Relaxed structures from a DFT study of interstitial H near the interface of SiO2 on Si0.75Ge0.25(110) strained to Si

They can include metastable forms and reference structures, such as a clean host or a free molecule. Learned potentials proposed many of the starting structures, and made any amorphous part.

A periodic cell (Ge24H7O73Si128, charge +1), relaxed in r2SCAN:
232
Lattice="10.8886 0 0 0 11.5491 0 -0.1192 0.8476 31.2664" pbc="T T T"
Si 1.51 4.104 0.548
Si 1.49 0.33 0.617
Si 7.931 2.167 0.635
Si 7.964 6.085 0.635
Si 2.862 6.046 0.675
Si 1.462 7.907 0.654
Si 2.723 9.89 0.703
Si 2.898 2.209 0.773
Si 6.68 4.141 0.837
Si 6.709 8.043 0.838
Si 8.073 9.941 0.804
Si 6.633 0.221 0.854
Si 0.001 0.311 2.505
Si 9.493 2.21 2.456
Si 0.016 4.128 2.456
Si 9.492 6.032 2.467
Ge 0.012 7.958 2.572
Si 9.538 9.931 2.619
Si 4.026 6.055 2.711
Si 3.984 9.913 2.693
Si 5.344 0.254 2.783
Si 4.042 2.188 2.789
Ge 5.398 4.129 2.81
Ge 5.39 8.003 2.79
Si 1.233 0.278 4.542
Si 8.155 2.201 4.464
Si 1.28 4.167 4.49
Si 8.194 6.051 4.493
Si 6.78 0.297 4.617
Ge 2.607 2.206 4.645
Si 2.662 6.054 4.601
Si 1.294 7.951 4.611
Ge 2.638 9.909 4.634
Ge 8.179 9.911 4.599
Si 6.85 4.136 4.659
Si 6.818 7.954 4.668
Si 10.842 0.253 6.508
Ge 9.459 2.178 6.479
Ge 10.86 4.158 6.494
Si 4.073 6.05 6.504
Si 9.49 6.095 6.464
Si 10.855 7.987 6.55
Si 5.449 0.266 6.559
Ge 4.067 2.215 6.592
Si 5.461 4.151 6.556
Si 5.425 7.98 6.567
Si 4.073 9.907 6.562
Si 9.504 9.897 6.578
Ge 8.112 6.07 8.419
Ge 1.335 0.276 8.471
Si 6.782 0.274 8.49
Si 2.692 2.229 8.533
Si 8.117 2.198 8.466
Si 1.325 4.115 8.481
Si 6.766 4.109 8.494
Ge 2.707 6.058 8.472
Si 1.328 8.004 8.478
Si 6.739 8.014 8.522
Si 2.728 9.883 8.501
Si 8.136 9.906 8.495
Si 9.478 2.196 10.394
Si -0.024 4.094 10.412
Si 4.067 6.092 10.429
Ge 9.533 6.071 10.392
Si 0.005 8.029 10.432
Si 9.501 9.911 10.413
Ge 5.394 11.825 10.445
Si 10.844 11.829 10.438
Si 4.001 2.211 10.469
Ge 5.406 4.132 10.462
Si 5.417 7.996 10.476
Si 4.025 9.873 10.471
Si 8.122 2.2 12.324
Si 2.668 2.198 12.401
Si 1.308 4.11 12.357
Si 6.77 4.102 12.421
Ge 2.665 6.072 12.351
Ge 8.119 6.063 12.374
Si 1.298 8.029 12.407
Si 6.731 8.004 12.433
Si 2.697 9.909 12.423
Ge 8.145 9.912 12.385
Si 1.334 11.815 12.361
Si 6.757 11.848 12.406
Si 4.029 2.189 14.324
Ge 9.513 2.222 14.255
Si 5.411 4.082 14.343
Si -0.004 4.161 14.306
Ge 4.084 6.074 14.334
Si 9.524 6.073 14.289
Si 5.398 11.841 14.331
Si -0.04 7.995 14.354
Si 5.409 8.041 14.392
Si 4.018 9.932 14.399
Si 9.472 9.878 14.37
Ge 0.011 11.786 14.355
Si 1.417 4.135 16.19
Ge 8.048 6.057 16.164
Si 2.741 2.191 16.285
Ge 8.184 2.193 16.269
Si 6.718 4.086 16.294
Si 2.719 6.055 16.275
Si 8.073 9.92 16.261
Si 6.734 11.829 16.263
Ge 1.304 7.991 16.358
Si 6.681 8.034 16.384
Si 2.722 9.933 16.408
Si 1.341 11.856 16.351
Si 9.534 6.003 17.977
Si 0.154 4.203 18.132
Si 4.076 2.166 18.237
Si 9.644 2.332 18.174
Si 5.381 4.104 18.248
Si 4.008 6.007 18.224
Si 9.396 9.988 18.172
Si 5.45 11.803 18.232
Si 10.683 8.012 18.27
Si -0.039 11.821 18.281
Si 5.322 7.929 18.383
Si 4.019 9.964 18.426
O 8.385 5.641 19.349
H 3.168 2.164 19.424
O 8.585 2.828 19.367
O 1.007 4.357 19.543
H 7.708 6.344 19.531
O 6.458 11.78 19.54
O 3.064 6.017 19.571
O 8.511 10.093 19.564
O 0.859 11.588 19.638
O 6.298 4.136 19.66
O 6.248 7.588 19.783
O 3.123 10.251 19.789
Si 7.858 4.096 19.994
Si 1.901 5.356 20.47
Si 7.422 10.872 20.465
Si 0.267 7.935 20.561
Si 1.77 10.654 20.605
O 1.052 9.269 21.028
O 0.99 6.56 21.051
H 9.816 7.96 21.183
Si 6.161 8.167 21.321
O 6.61 9.717 21.262
O 8.31 4.235 21.49
O 8.101 11.884 21.522
O 2.528 4.531 21.69
O 4.674 8.132 21.968
O 1.977 11.478 21.96
O 7.09 7.214 22.261
O 3.121 2.113 22.59
O 4.982 3.986 22.584
Si 3.384 3.698 22.756
Si 7.727 0.827 23.022
O 6.67 2.042 23
Si 8.762 4.622 22.99
O 9.25 6.171 23.061
Si 2.117 0.987 23.174
O 9.977 3.684 23.436
Si 8.159 7.297 23.507
Si 6.109 3.423 23.62
Si 4.471 8.305 23.58
O 0.743 1.693 23.66
O 8.451 8.895 23.657
O 9.071 1.235 23.79
O 7.388 4.4 23.829
O 7.005 11.165 23.775
O 3.249 9.281 23.924
Si 10.235 2.27 24.197
O 4.13 6.846 24.208
O 5.859 8.889 24.193
O 2.963 4.061 24.283
Si 7.239 9.715 24.41
O 2.73 11.767 24.46
O 0.821 10.065 24.757
H 0.378 9.223 24.885
Si 2.416 10.246 24.937
O 5.365 3.264 25.054
O 7.852 6.875 25.056
Si 3.918 3.799 25.579
O 10.133 2.539 25.793
Si 3.64 6.698 25.754
O 2.039 6.968 25.863
O 7.586 9.926 25.969
O 10.318 7.167 26.117
O 9.091 4.891 26.321
O 4.037 5.235 26.322
Si 8.838 6.489 26.295
H 6.701 0.723 26.482
O 3.275 2.683 26.53
O 2.869 9.978 26.472
O 4.424 7.85 26.559
Si 0.83 7.042 26.936
Si 9.47 3.449 26.961
Si 6.772 10.905 26.996
O 5.299 10.305 27.167
Si 4.088 9.269 27.268
O 8.129 2.812 27.618
O 8.163 7.048 27.644
O 1.374 1.317 27.79
O 0.891 5.761 27.888
O 1.021 8.316 27.895
Si 2.654 2.283 27.957
O 10.48 3.595 28.217
O 7.477 10.881 28.448
O 9.864 12.04 28.547
O 2.182 3.634 28.721
O 9.687 9.438 28.707
Si 0.801 4.469 28.831
O 3.863 8.881 28.825
O 3.741 1.485 28.854
O 7.386 4.962 28.918
Si 7.452 3.362 28.988
Si 7.437 6.559 28.999
Si 0.538 12.136 28.962
O 5.929 2.848 29.069
O 5.931 7.158 29.077
Si 0.361 9.194 29.064
O 1.115 10.628 29.129
Si 8.935 10.821 29.095
Si 4.771 7.996 29.844
Si 4.805 2.071 29.921
O 8.306 2.918 30.306
O 8.325 6.987 30.298
O 0.659 1.347 30.39
O 0.552 4.876 30.375
O 0.477 8.524 30.527
O 3.783 6.991 30.648
O 8.865 10.913 30.701
O 5.525 0.912 30.786
H 3.554 10.751 30.834
O 4.003 3.059 30.92
O 5.512 9.013 30.856
H 5.586 5.038 30.987

A periodic cell (Ge24H7O73Si128, charge +1), relaxed in r2SCAN:
232
Lattice="10.8886 0 0 0 11.5491 0 -0.1192 0.8476 31.2664" pbc="T T T"
Si 1.511 0.33 0.615
Si 7.946 2.166 0.636
Si 1.519 4.096 0.56
Si 7.982 6.083 0.645
Si 1.478 7.906 0.643
Si 2.87 6.037 0.686
Si 2.741 9.888 0.695
Si 2.914 2.209 0.782
Si 6.699 4.14 0.839
Si 6.732 8.043 0.848
Si 8.094 9.944 0.806
Si 6.648 0.22 0.852
Si 0.021 0.307 2.5
Si 9.512 2.204 2.452
Si 0.032 4.122 2.461
Si 9.516 6.029 2.466
Ge 0.034 7.956 2.564
Si 9.559 9.929 2.617
Si 4.043 6.053 2.713
Si 4.003 9.91 2.685
Si 5.363 0.249 2.78
Si 4.066 2.184 2.79
Ge 5.415 4.128 2.808
Ge 5.407 8.001 2.79
Si 1.256 0.274 4.532
Si 8.175 2.196 4.456
Si 1.304 4.161 4.485
Si 8.217 6.047 4.485
Si 6.803 0.29 4.609
Ge 2.629 2.201 4.64
Si 6.875 4.132 4.649
Si 2.682 6.05 4.6
Si 1.317 7.947 4.601
Ge 2.659 9.905 4.626
Ge 8.201 9.906 4.592
Si 6.842 7.949 4.659
Si 9.518 6.089 6.45
Si -0.021 0.248 6.495
Si 5.474 0.259 6.547
Ge 9.484 2.171 6.465
Si 5.487 4.145 6.543
Ge -0.004 4.151 6.483
Si 4.099 6.044 6.494
Si -0.008 7.982 6.538
Si 5.448 7.974 6.549
Si 4.098 9.901 6.549
Ge 4.095 2.209 6.578
Si 9.532 9.892 6.564
Ge 8.142 6.062 8.4
Ge 1.365 0.27 8.453
Si 6.811 0.266 8.471
Si 2.722 2.221 8.516
Si 8.144 2.19 8.45
Si 1.354 4.105 8.463
Si 6.796 4.103 8.475
Ge 2.733 6.049 8.458
Si 1.357 7.996 8.462
Si 6.771 8.007 8.49
Si 2.753 9.876 8.486
Si 8.165 9.9 8.476
Si 4.039 2.202 10.444
Si 9.507 2.187 10.374
Si 0.007 4.082 10.39
Ge 5.439 4.124 10.438
Si 4.097 6.08 10.409
Ge 9.567 6.06 10.367
Si 0.036 8.019 10.414
Si 5.443 7.986 10.429
Si 9.538 9.903 10.386
Si -0.013 11.823 10.418
Ge 5.427 11.814 10.424
Si 4.055 9.866 10.452
Si 8.154 2.189 12.303
Si 1.344 4.092 12.328
Ge 2.693 6.06 12.328
Si 1.372 11.814 12.334
Si 2.711 2.187 12.371
Si 6.8 4.089 12.394
Ge 8.158 6.043 12.35
Si 1.333 8.019 12.387
Si 6.78 7.99 12.359
Si 2.725 9.903 12.402
Ge 8.186 9.907 12.354
Si 6.793 11.836 12.38
Ge 9.534 2.213 14.238
Si 9.585 6.048 14.249
Si 4.066 2.169 14.294
Si 0.045 4.131 14.278
Si 5.443 4.063 14.314
Ge 4.109 6.045 14.313
Si 0.004 7.98 14.336
Si 5.404 8.031 14.274
Si 9.547 9.883 14.316
Ge 0.062 11.801 14.331
Si 5.436 11.829 14.302
Si 4.039 9.937 14.384
Si 6.952 8.015 16.006
Si 1.464 4.09 16.162
Si 2.728 6.033 16.244
Ge 8.163 5.982 16.154
Si 8.172 9.975 16.217
Si 6.761 11.828 16.237
Si 2.794 2.164 16.26
Ge 8.215 2.188 16.26
Si 6.746 4.078 16.256
Ge 1.313 7.973 16.362
Si 2.714 9.923 16.384
Si 1.356 11.853 16.354
H 6.046 8.137 17.386
Si 0.187 4.181 18.082
Si 9.541 5.947 18.056
Si 4.13 2.171 18.21
Si 9.65 2.329 18.183
Si 5.472 4.091 18.244
Si 3.988 5.905 18.201
Si 9.429 9.962 18.181
Si 5.489 11.797 18.218
Si 10.686 7.975 18.259
Si -0.046 11.825 18.286
Si 3.948 10.053 18.429
Si 5.027 7.93 18.637
O 8.568 5.528 19.321
H 3.218 2.162 19.393
O 8.616 2.772 19.389
O 0.994 4.3 19.53
O 8.51 10.08 19.548
O 6.461 11.741 19.54
O 6.383 4.119 19.62
O 3.06 5.909 19.556
O 0.792 11.614 19.687
O 3.096 10.399 19.793
Si 7.968 4.153 19.948
O 5.975 7.638 19.927
Si 1.871 5.3 20.464
Si 0.282 7.929 20.549
Si 7.444 10.863 20.477
Si 1.731 10.694 20.638
O 1 6.543 21.017
O 1.097 9.255 21.005
H 9.842 7.977 21.185
O 6.652 9.727 21.312
Si 6.071 8.228 21.44
O 8.318 4.187 21.493
O 8.119 11.893 21.515
O 2.476 4.496 21.707
O 1.922 11.48 22.017
O 4.585 8.313 22.076
O 6.942 7.24 22.383
O 3.126 2.1 22.619
O 4.954 4.006 22.573
Si 3.366 3.693 22.768
Si 7.725 0.868 23.002
O 6.643 2.059 22.963
Si 8.741 4.652 22.965
O 9.181 6.219 23.036
Si 2.091 1.008 23.213
O 9.979 3.772 23.479
Si 8.091 7.312 23.549
Si 6.098 3.442 23.592
O 0.729 1.754 23.661
Si 4.413 8.398 23.692
O 8.392 8.908 23.702
O 9.058 1.315 23.763
O 7.372 4.419 23.816
O 7.023 11.214 23.787
O 3.153 9.307 24.066
Si 10.223 2.336 24.196
O 2.956 4.072 24.295
O 4.129 6.9 24.254
O 5.795 9.002 24.301
Si 7.216 9.774 24.453
O 2.678 11.81 24.524
O 0.753 10.149 24.927
O 5.365 3.275 25.035
O 7.822 6.872 25.096
H 0.299 9.315 25.066
Si 2.355 10.312 25.06
Si 3.929 3.811 25.578
O 10.129 2.555 25.801
Si 3.622 6.706 25.787
O 2.015 6.934 25.882
O 7.589 10 26.006
O 10.302 7.18 26.129
O 4.05 5.244 26.331
Si 8.827 6.497 26.317
O 9.087 4.902 26.355
H 6.611 0.755 26.543
O 3.297 2.694 26.538
O 4.36 7.87 26.617
O 2.859 10.062 26.581
Si 9.469 3.455 26.974
Si 0.811 7.042 26.951
Si 6.75 10.939 27.049
Si 4.062 9.29 27.339
O 5.311 10.277 27.258
O 8.129 2.813 27.625
O 8.166 7.066 27.668
O 1.389 1.328 27.788
O 0.851 5.783 27.931
O 1.019 8.332 27.887
Si 2.664 2.299 27.958
O 10.481 3.587 28.232
O 7.485 10.932 28.487
O 9.88 12.06 28.555
O 2.185 3.653 28.716
O 9.691 9.458 28.709
Si 0.793 4.469 28.846
O 3.743 1.498 28.865
O 7.397 4.967 28.933
O 3.838 8.879 28.891
Si 7.458 3.368 28.995
Si 7.441 6.566 29.014
Si 0.555 12.149 28.962
O 5.934 2.858 29.078
O 5.934 7.16 29.093
Si 0.365 9.207 29.061
O 1.122 10.638 29.137
Si 8.951 10.846 29.107
Si 4.812 2.079 29.927
Si 4.776 7.988 29.873
O 8.316 2.917 30.308
O 8.336 6.993 30.31
O 0.684 1.36 30.39
O 0.552 4.856 30.397
O 0.488 8.525 30.521
O 3.81 6.963 30.677
O 8.902 10.925 30.716
O 5.532 0.918 30.79
H 3.574 10.756 30.83
O 4.015 3.071 30.927
O 5.525 9.008 30.877
H 5.608 5.037 30.987

A periodic cell (Ge24H7O73Si128, charge +1), relaxed in r2SCAN:
232
Lattice="10.8886 0 0 0 11.5491 0 -0.1192 0.8476 31.2664" pbc="T T T"
Si 1.509 4.102 0.545
Si 1.491 0.328 0.612
Si 7.931 2.164 0.625
Si 7.966 6.08 0.629
Si 1.462 7.905 0.649
Si 2.861 6.043 0.673
Si 2.724 9.887 0.696
Si 6.632 0.217 0.844
Si 2.898 2.207 0.768
Si 6.681 4.137 0.831
Si 6.713 8.038 0.839
Si 8.074 9.938 0.803
Si 9.495 2.204 2.446
Si 0.004 0.306 2.499
Si 0.018 4.122 2.452
Si 9.496 6.026 2.459
Ge 0.014 7.953 2.565
Si 9.541 9.927 2.616
Si 4.029 6.05 2.705
Si 3.988 9.907 2.684
Si 5.346 0.249 2.773
Si 4.045 2.183 2.782
Ge 5.401 4.124 2.803
Ge 5.394 7.998 2.788
Si 1.238 0.27 4.535
Si 8.16 2.194 4.454
Si 1.285 4.159 4.483
Si 8.199 6.043 4.486
Si 6.785 0.289 4.605
Ge 2.611 2.199 4.638
Si 2.666 6.047 4.595
Si 1.298 7.943 4.601
Ge 2.642 9.901 4.625
Ge 8.183 9.904 4.595
Si 6.856 4.128 4.65
Si 6.824 7.946 4.663
Si 10.849 0.243 6.5
Si 5.455 0.256 6.545
Ge 9.466 2.168 6.467
Ge -0.022 4.148 6.485
Si 5.468 4.141 6.546
Si 4.081 6.041 6.494
Si 9.496 6.085 6.456
Si 10.86 7.977 6.54
Ge 4.074 2.205 6.582
Si 5.432 7.97 6.561
Si 4.08 9.897 6.55
Si 9.511 9.887 6.573
Ge 8.12 6.057 8.412
Ge 1.344 0.263 8.461
Si 6.79 0.262 8.471
Si 2.7 2.217 8.523
Si 8.124 2.186 8.454
Si 1.334 4.104 8.469
Si 6.773 4.097 8.482
Ge 2.716 6.046 8.462
Si 1.337 7.991 8.463
Si 6.748 8.002 8.515
Si 2.736 9.87 8.488
Si 8.143 9.894 8.491
Si 9.49 2.183 10.378
Si -0.013 4.082 10.398
Ge 5.415 4.118 10.449
Si 4.076 6.079 10.418
Ge 9.541 6.055 10.385
Si 0.014 8.011 10.415
Si 9.514 9.894 10.408
Si -0.036 11.815 10.428
Ge 5.403 11.81 10.421
Si 4.01 2.196 10.459
Si 5.429 7.981 10.47
Si 4.035 9.857 10.456
Si 8.134 2.187 12.305
Si 1.318 4.095 12.342
Ge 2.675 6.057 12.34
Si 2.676 2.181 12.391
Si 6.781 4.086 12.403
Ge 8.136 6.043 12.375
Si 1.307 8.012 12.388
Si 6.746 7.983 12.427
Si 2.704 9.893 12.403
Ge 8.16 9.892 12.383
Si 1.341 11.799 12.351
Si 6.778 11.829 12.37
Ge 9.52 2.216 14.238
Si 4.053 2.164 14.302
Si 0.017 4.142 14.294
Si 5.427 4.062 14.325
Ge 4.101 6.053 14.317
Si 9.53 6.05 14.301
Si -0.032 7.97 14.332
Ge 0.013 11.779 14.344
Si 5.414 11.818 14.277
Si 5.422 8.023 14.383
Si 4.032 9.913 14.371
Si 9.488 9.858 14.379
Si 1.463 4.081 16.16
Ge 8.078 6.042 16.194
Si 6.753 11.833 16.196
Si 2.797 2.154 16.28
Ge 8.197 2.195 16.253
Si 6.726 4.087 16.274
Si 2.741 6.013 16.257
Ge 1.34 7.961 16.31
Si 8.041 9.892 16.258
Si 1.354 11.845 16.332
Si 6.672 7.991 16.391
Si 2.719 9.924 16.366
Si 9.517 5.919 18.047
Si 0.194 4.176 18.075
Si 9.499 9.945 18.063
Si 5.478 11.77 18.146
Si 4.142 2.16 18.241
Si 9.64 2.331 18.174
Si 4.012 5.98 18.217
Si 10.716 7.936 18.2
Si 5.441 4.111 18.258
Si -0.028 11.838 18.269
Si 5.272 7.932 18.37
Si 4.005 9.971 18.372
H 3.226 2.115 19.42
O 8.605 2.76 19.385
O 8.614 5.519 19.374
O 6.614 11.622 19.366
O 1.029 4.314 19.509
O 6.385 4.138 19.619
O 3.055 6.005 19.562
O 0.831 11.576 19.647
O 8.653 9.985 19.725
O 6.098 7.684 19.805
O 3.141 10.309 19.753
Si 7.966 4.143 19.951
H 9.024 9.279 20.305
Si 1.887 5.328 20.442
Si 0.332 7.933 20.472
Si 7.394 10.873 20.522
Si 1.792 10.668 20.589
O 0.956 6.538 21.008
O 1.104 9.255 20.991
H 9.839 8.052 21.068
Si 6.07 8.169 21.341
O 6.641 9.704 21.309
O 8.291 4.128 21.505
O 8.057 11.923 21.522
O 2.496 4.535 21.692
O 4.595 8.231 22.002
O 1.978 11.477 21.957
O 6.97 7.214 22.301
O 3.113 2.121 22.587
O 4.957 4.014 22.584
Si 3.363 3.711 22.756
Si 7.699 0.871 23.04
O 6.61 2.048 23.018
Si 8.741 4.624 22.957
O 9.187 6.192 22.995
Si 2.101 1 23.167
O 9.986 3.749 23.467
Si 8.093 7.286 23.496
O 0.72 1.712 23.627
Si 6.087 3.454 23.618
Si 4.423 8.352 23.619
O 8.399 8.887 23.633
O 9.052 1.3 23.766
O 7.379 4.409 23.829
O 7.018 11.182 23.78
O 3.188 9.301 23.985
Si 10.232 2.316 24.188
O 4.112 6.874 24.217
O 5.812 8.943 24.225
O 2.938 4.069 24.283
Si 7.219 9.726 24.415
O 2.692 11.794 24.471
O 0.774 10.113 24.826
H 0.325 9.285 25.007
Si 2.373 10.287 24.987
O 5.347 3.3 25.056
O 7.83 6.871 25.052
Si 3.896 3.817 25.579
O 10.136 2.547 25.791
Si 3.608 6.714 25.759
O 2.006 6.972 25.851
O 7.587 9.932 25.969
O 10.294 7.181 26.117
O 9.085 4.898 26.324
O 4.006 5.252 26.326
Si 8.819 6.492 26.29
H 6.694 0.724 26.486
O 3.263 2.694 26.528
O 2.848 10.031 26.516
O 4.375 7.871 26.571
Si 0.807 7.045 26.933
Si 9.466 3.454 26.958
Si 6.768 10.906 27.001
O 5.296 10.304 27.17
Si 4.067 9.292 27.287
O 8.124 2.813 27.608
O 8.142 7.054 27.637
O 1.367 1.321 27.788
O 0.871 5.765 27.885
O 1.013 8.319 27.889
Si 2.645 2.288 27.955
O 10.471 3.596 28.219
O 7.473 10.88 28.452
O 9.858 12.04 28.544
O 2.173 3.64 28.719
O 9.683 9.438 28.703
O 3.733 1.488 28.848
Si 0.79 4.472 28.83
O 3.856 8.899 28.844
O 7.375 4.962 28.909
Si 7.446 3.363 28.979
Si 7.424 6.56 28.993
Si 0.532 12.138 28.96
O 5.924 2.845 29.059
O 5.919 7.161 29.072
Si 0.356 9.195 29.061
O 1.109 10.63 29.128
Si 8.933 10.821 29.095
Si 4.766 7.999 29.848
Si 4.802 2.07 29.914
O 8.302 2.918 30.295
O 8.317 6.986 30.289
O 0.655 1.348 30.388
O 0.546 4.879 30.375
O 0.476 8.521 30.522
O 3.78 6.988 30.646
O 8.869 10.911 30.701
O 5.524 0.91 30.775
H 3.554 10.751 30.826
O 4.003 3.059 30.914
O 5.514 9.01 30.86
H 5.588 5.036 30.98

A periodic cell (Ge24H7O73Si128, charge +1), relaxed in r2SCAN:
232
Lattice="10.8886 0 0 0 11.5491 0 -0.1192 0.8476 31.2664" pbc="T T T"
Si 1.513 0.336 0.603
Si 7.941 2.175 0.639
Si 1.516 4.085 0.556
Si 7.971 6.093 0.63
Si 1.47 7.91 0.63
Si 2.856 6.036 0.683
Si 2.735 9.89 0.696
Si 2.917 2.21 0.792
Si 6.689 4.148 0.834
Si 6.721 8.054 0.828
Si 8.087 9.958 0.79
Si 6.641 0.232 0.862
Si 0.007 0.313 2.489
Si 9.497 2.211 2.462
Si 0.016 4.129 2.46
Si 9.496 6.036 2.465
Ge 0.018 7.961 2.555
Si 9.541 9.934 2.614
Si 4.022 6.062 2.717
Si 3.989 9.916 2.692
Si 5.352 0.256 2.791
Si 4.056 2.191 2.805
Ge 5.402 4.138 2.805
Ge 5.397 8.008 2.782
Si 1.232 0.281 4.535
Si 8.153 2.204 4.468
Si 1.28 4.17 4.495
Si 8.195 6.055 4.494
Si 6.781 0.298 4.627
Si 2.659 6.06 4.607
Si 1.29 7.956 4.603
Ge 2.637 9.912 4.631
Ge 8.181 9.913 4.598
Ge 2.606 2.209 4.651
Si 6.85 4.141 4.656
Si 6.817 7.957 4.667
Si 10.838 0.256 6.504
Ge 9.456 2.181 6.484
Si 5.453 4.155 6.55
Ge 10.857 4.161 6.501
Si 4.066 6.055 6.51
Si 9.486 6.099 6.469
Si 10.85 7.992 6.546
Si 5.442 0.269 6.565
Ge 4.059 2.219 6.604
Si 5.42 7.983 6.566
Si 4.066 9.91 6.561
Si 9.499 9.901 6.582
Ge 8.104 6.073 8.423
Ge 1.324 0.278 8.473
Si 6.771 0.279 8.497
Si 2.681 2.232 8.549
Si 8.107 2.201 8.469
Si 1.314 4.118 8.496
Si 6.756 4.112 8.485
Ge 2.696 6.062 8.479
Si 1.316 8.009 8.478
Si 6.729 8.017 8.523
Si 2.718 9.886 8.499
Si 8.125 9.911 8.5
Si 10.825 0.284 10.438
Si 9.462 2.199 10.401
Si -0.041 4.097 10.428
Ge 5.396 4.134 10.448
Si 4.055 6.094 10.435
Ge 9.517 6.075 10.404
Si -0.013 8.034 10.43
Si 9.478 9.915 10.426
Si 3.985 2.216 10.491
Si 5.406 7.999 10.477
Si 4.014 9.877 10.468
Ge 5.381 11.831 10.453
Si 8.109 2.201 12.335
Si 2.646 2.205 12.43
Si 1.282 4.114 12.382
Si 6.759 4.103 12.399
Ge 2.644 6.069 12.354
Ge 8.107 6.069 12.393
Si 1.286 8.033 12.398
Si 6.71 8.002 12.44
Si 2.673 9.921 12.407
Ge 8.122 9.92 12.407
Si 1.312 11.822 12.36
Si 6.73 11.862 12.425
Ge 9.5 2.214 14.273
Si 5.395 4.075 14.306
Si -0.041 4.166 14.334
Ge 4.048 6.052 14.344
Si 9.504 6.092 14.32
Si -0.039 7.997 14.348
Si 3.975 2.214 14.383
Si 5.346 8.046 14.371
Si 3.993 9.946 14.373
Si 9.465 9.875 14.387
Ge 0.008 11.79 14.366
Si 5.362 11.859 14.352
Ge 7.978 6.125 16.146
Si 6.737 4.1 16.215
Ge 8.179 2.172 16.29
Si 1.288 4.184 16.286
Si 2.706 6.027 16.312
Ge 1.339 7.996 16.328
Si 8.042 9.89 16.264
Si 6.723 11.821 16.266
Si 2.715 2.258 16.4
Si 6.577 8.058 16.366
Si 2.733 9.947 16.388
Si 1.369 11.855 16.352
Si 9.63 1.99 18.219
Si 5.557 4.167 18.215
Si 4.027 5.968 18.246
Si 9.061 6.415 18.185
Si 10.774 7.937 18.241
Si 9.383 9.845 18.168
Si 0.001 11.6 18.247
Si 5.467 11.806 18.247
Si 4.185 2.239 18.308
Si 0.064 3.898 18.282
Si 5.232 7.956 18.401
Si 4 9.996 18.414
O 9.437 4.784 18.749
H 8.11 6.803 19.249
O 6.781 4.307 19.364
H 3.32 2.256 19.527
O 8.663 2.409 19.525
O 6.497 11.723 19.531
O 0.981 4.229 19.579
O 3.059 5.866 19.574
O 8.525 10.007 19.57
O 0.834 11.458 19.652
Si 8.284 3.951 19.778
O 6.029 7.675 19.835
O 3.151 10.274 19.809
Si 1.875 5.263 20.477
Si 0.294 7.888 20.548
Si 7.452 10.819 20.47
Si 1.788 10.59 20.638
O 0.956 6.475 21.012
H 9.833 7.96 21.131
O 1.147 9.164 21.051
O 8.683 4.459 21.217
O 6.617 9.724 21.312
Si 6.075 8.202 21.363
O 8.162 11.818 21.517
O 2.446 4.459 21.728
O 4.598 8.233 22.031
O 1.935 11.434 21.989
O 6.99 7.239 22.311
O 4.947 3.957 22.459
O 3.13 2.053 22.591
Si 3.373 3.642 22.741
O 6.682 2.055 22.849
Si 8.853 4.72 22.805
Si 7.738 0.84 22.972
O 9.257 6.278 23.022
Si 2.087 0.966 23.183
Si 6.138 3.451 23.449
O 9.996 3.756 23.382
O 7.405 4.455 23.489
Si 8.105 7.324 23.51
O 0.727 1.729 23.618
Si 4.418 8.36 23.641
O 9.053 1.316 23.746
O 8.385 8.921 23.687
O 7.001 11.227 23.786
O 3.157 9.277 24.007
Si 10.227 2.337 24.148
O 4.13 6.873 24.23
O 3.021 4.021 24.278
O 5.788 8.984 24.258
Si 7.195 9.774 24.431
O 2.667 11.776 24.501
O 5.477 3.341 24.936
O 0.763 10.097 24.901
O 7.824 6.85 25.049
H 0.312 9.259 25.019
Si 2.365 10.267 25.021
Si 4.028 3.796 25.54
O 10.133 2.581 25.748
Si 3.644 6.686 25.772
O 2.036 6.905 25.888
O 7.559 9.993 25.987
O 10.306 7.159 26.1
O 9.065 4.892 26.326
O 4.1 5.226 26.302
Si 8.822 6.49 26.285
H 6.558 0.742 26.505
O 3.442 2.661 26.513
O 2.887 10.027 26.537
O 4.392 7.85 26.592
Si 9.475 3.453 26.947
Si 0.812 7.043 26.936
Si 6.739 10.94 27.036
Si 4.074 9.259 27.326
O 5.321 10.252 27.303
O 8.148 2.804 27.623
O 8.158 7.064 27.636
O 1.436 1.34 27.743
O 1.006 8.353 27.845
Si 2.721 2.304 27.911
O 0.835 5.809 27.947
O 10.51 3.583 28.186
O 7.513 10.988 28.451
O 9.918 12.089 28.537
O 2.223 3.678 28.62
O 9.699 9.493 28.7
Si 0.819 4.462 28.813
O 3.759 1.504 28.863
O 7.418 4.965 28.914
O 3.816 8.832 28.869
Si 0.599 12.167 28.926
Si 7.476 3.366 28.992
Si 7.445 6.564 28.994
Si 0.375 9.227 29.033
O 5.949 2.863 29.084
O 5.931 7.144 29.083
O 1.151 10.65 29.097
Si 8.97 10.889 29.09
Si 4.818 2.091 29.932
Si 4.77 7.969 29.864
O 8.327 2.924 30.313
O 8.333 6.998 30.293
O 0.736 1.378 30.354
O 0.584 4.807 30.375
O 0.501 8.543 30.491
O 3.812 6.951 30.685
O 8.895 10.968 30.7
O 5.525 0.928 30.8
H 3.573 10.755 30.833
O 4.008 3.082 30.923
O 5.515 9.007 30.853
H 5.604 5.036 30.977
